* Sc6Sn2N in P-3m1: r²SCAN+rVV10 near-Fermi-level density of states (DOS, window half-width ≈ 0.2 eV) 1.196 states/eV per atom